{"compound": "tetragonal ordered HfSn0.5Si0.5O4", "space_group": "I-4m2", "method": "r²SCAN", "remark": "doubtful", "harmonic average of the effective mass of holes over crystal directions [m_e]": 3.663}
{"compound": "orthorhombic PtSi", "space_group": "Pnma", "system": "+2% uniaxial strain along [010], other dimensions held", "method": "GGA-PBEsol", "mean NN distance [Å]": 2.423, "shortest bond length from Pt to its first coordination sphere [Å]": 2.423, "maximum first-shell Pt–neighbour separation r_max [Å]": 2.926}
{"compound": "trigonal Tl3BiSbCl9", "space_group": "P3m1", "method": "RPBE", "computed minimum vertical band gap [eV]": 2.847}
{"compound": "monoclinic Ga2AlAs3", "space_group": "Cm", "system": "-1.5% uniaxial strain along [100], other dimensions held", "method": "MACE-MPA-0 (machine-learned potential)", "elastic strain energy [meV atom⁻¹]": 2.149, "σ (uniaxial, tension positive) [GPa]": -1.972}
{"compound": "Cu6SeS5", "space_group": "P3m1", "method": "PET-MAD-S 1.6 (machine-learned potential)", "volume [A^3/atom]": 17.3}
{"compound": "monoclinic HfZrNbN3", "space_group": "P21/m", "method": "PET-OMat-S (machine-learned potential)", "volume [A^3/atom]": 11.6}
{"compound": "tetragonal La3FeAl2O9", "space_group": "P4/mmm", "system": "at 12 GPa", "method": "GGA-PBEsol", "remark": "doubtful: the k-mesh, or the interpolation on it, may be too coarse", "net magnetic moment μ [μB/atom]": 0.15}
{"compound": "tetragonal ordered AlP0.5As0.5", "space_group": "P-4m2", "method": "revPBE", "remark": "without LO-TO splitting", "highest-frequency Γ mode without LO–TO splitting [cm^-1]": 398}
{"compound": "VTa2NbN4", "space_group": "P3m1", "system": "on the lattice of ZrTa2NbN4", "method": "GGA-PBE", "net magnetic moment μ [μB/atom]": 0.02}
{"compound": "orthorhombic La3MnNi2Si7", "space_group": "Amm2", "method": "GGA-PBE", "volume [A^3/atom]": 18.0}
{"compound": "tetragonal Ga2AlP3", "space_group": "I-4m2", "system": "-1.5% biaxial strain in the (001) plane", "method": "GGA-PBEsol", "lowest optical-branch frequency at the BZ center (negative for an imaginary mode) [cm^-1]": 90.44}
{"compound": "trigonal AgIn", "space_group": "P3m1", "method": "revPBE", "average Fermi velocity [10⁵ m/s]": 9.404}
{"compound": "rhombohedral AuGaSeTe", "space_group": "R3m", "method": "SevenNet-0 (machine-learned potential)", "volume [A^3/atom]": 28.7}
{"compound": "cubic Li2RhGa", "space_group": "F-43m", "system": "+3% biaxial strain in the (001) plane", "method": "PET-OMat-S (machine-learned potential)", "elastic strain energy [meV atom⁻¹]": 6.292, "mean in-plane normal stress in the tension-positive convention [GPa]": 2.574}
{"compound": "trigonal NbSiC2", "space_group": "P3m1", "system": "+1.6% biaxial strain in the (0001) plane", "method": "GGA-PBE", "length of lattice vector a [Å]": 3.274, "lattice constant c [Å]": 16.36, "mass density [g/cm³]": 4.757, "mean NN distance [Å]": 1.980, "shortest bond length from C to its first coordination sphere [Å]": 1.896, "maximum first-shell C–neighbour separation r_max [Å]": 2.160}
{"compound": "rhombohedral BiTiO3", "space_group": "R3m", "method": "r²SCAN", "remark": "doubtful: it includes the strain energy of another functional's geometry", "formation enthalpy [eV atom⁻¹]": -2.18}
{"compound": "hexagonal CoAgAl6", "space_group": "P-6m2", "method": "GGA-PBE", "length of lattice vector a [Å]": 4.323, "lattice constant c [Å]": 7.942, "mass density [g/cm³]": 4.245, "mean NN distance [Å]": 2.495}
{"compound": "Bi2Te2Se", "system": "ultrathin sheet, +2% biaxial strain in its plane", "method": "PET-OMat-S+D3(BJ) (machine-learned potential)", "lowest optical-branch frequency at the BZ center (negative for an imaginary mode) [cm^-1]": 37.42}
{"compound": "orthorhombic CaMgAsBr", "space_group": "Pmm2", "method": "r2SCANh", "computed band gap [eV]": 1.89}
{"compound": "rhombohedral CuSbF4", "space_group": "R-3m", "method": "r²SCAN", "length of lattice vector a [Å]": 3.991, "lattice constant c [Å]": 17.46, "mass density [g/cm³]": 5.404, "mean NN distance [Å]": 2.223}
{"compound": "tetragonal SnZn3Te4", "space_group": "P4/mmm", "system": "at 1 GPa", "method": "r²SCAN", "length of lattice vector a [Å]": 4.170, "lattice constant c [Å]": 11.61, "mass density [g/cm³]": 6.788, "mean NN distance [Å]": 2.827, "shortest bond length from Zn to its first coordination sphere [Å]": 2.786, "maximum first-shell Zn–neighbour separation r_max [Å]": 3.016}
{"compound": "CoFe3B2", "space_group": "Fmm2", "method": "GGA-PBEsol", "remark": "doubtful: it includes the strain energy of another functional's geometry", "formation enthalpy [eV atom⁻¹]": -0.37}
{"compound": "indium(II) sulfide", "system": "ultrathin sheet, +0.75% uniaxial strain in its plane, at right angles to a shortest lattice vector", "method": "LDA", "electron band mass [m_e]": 0.23}
{"compound": "Mn2Pt2SnSb", "space_group": "R3m", "method": "PW91", "net magnetic moment μ [μB/atom]": 1.22}
{"compound": "NiGe", "space_group": "P6/mmm", "method": "AM05", "D(E) averaged from about 0.2 eV below to about 0.2 eV above EF [states/eV per atom]": 0.619}
{"compound": "EuCaMn4P4", "space_group": "P2/m", "method": "MACE-MPA-0 (machine-learned potential)", "remark": "without LO-TO splitting", "highest-frequency Γ mode without LO–TO splitting [cm^-1]": 330}
{"compound": "InGaN2", "space_group": "P-4m2", "method": "revPBE+D3(BJ)", "volume [A^3/atom]": 13.5}
{"compound": "tetragonal ordered NiZnP0.5As0.5", "space_group": "P4mm", "method": "GGA-PBEsol", "volume [A^3/atom]": 13.1}
{"compound": "CaYScTe2Se2", "space_group": "P2/m", "method": "PET-OMat-S (machine-learned potential)", "volume [A^3/atom]": 30.1}
{"compound": "monoclinic AlTaN2O", "space_group": "C2/m", "system": "+1.6% biaxial strain in the (001) plane", "method": "GGA-PBEsol", "harmonic average of the effective mass of holes over crystal directions [m_e]": 0.821, "elastic strain energy [meV atom⁻¹]": 8.108, "mean in-plane normal stress in the tension-positive convention [GPa]": 6.984}
{"compound": "cubic Cs2TlBiBr6", "space_group": "Fm-3m", "system": "-0.8% biaxial strain in the (001) plane", "method": "HSE06@PBE", "computed band gap [eV]": 2.14}
{"compound": "rhombohedral Li9P2N", "space_group": "R-3m", "method": "GLLB-SC", "harmonic average of the effective mass of holes over crystal directions [m_e]": 1.071}